Computed values

We ran DFT (r2SCAN) on trigonal SrSiV$_2$O$_8$ (P$\bar{3}$) (remark: doubtful) and found that its mean electron mass is 3.69 electron masses.
When tetragonal ordered Sr$_{0.5}$Ca$_{0.5}$TiO$_3$ (I$\bar{4}$2m) is calculated with DFT (PBEsol) (remark: doubtful), the mean electron mass is 0.82 electron masses.
We ran TASK on monoclinic ordered Hf$_{0.5}$Zr$_{0.25}$Ti$_{0.25}$S$_2$ (Pm) (remark: doubtful) and found that its mean electron mass is 0.89 electron masses.
When tetragonal CuAg$_2$PS$_4$ (I$\bar{4}$) is calculated with DFT (PBEsol), the mean electron mass is 0.19 electron masses.
When orthorhombic GaZn$_2$AgSe$_4$ (Fmm2) is calculated with r2SCAN+D3(BJ), the mean electron mass is 0.11 electron masses.
We ran DFT (r2SCAN) on rhombohedral Y$_2$Se$_3$ (R$\bar{3}$c) and found that its mean electron mass is 0.88 electron masses.
When monoclinic ScLiI$_4$ (C2/m) is calculated with MS2 (remark: doubtful), the mean electron mass is 1.24 electron masses.
When BiMg2KRbSb (Imm2) is calculated with DFT (r2SCAN), the mean electron mass is 0.13 electron masses.